First-principles data

formula & space group & theory & largest atomic magnetic moment [μ_B] & Js [T] & FM stabilisation energy against the most favourable competing order [meV per magnetic atom] \\
\hline
CoMn2F6 & P-31m & r2SCAN meta-GGA & 4.23 & 0.00 & -19 \\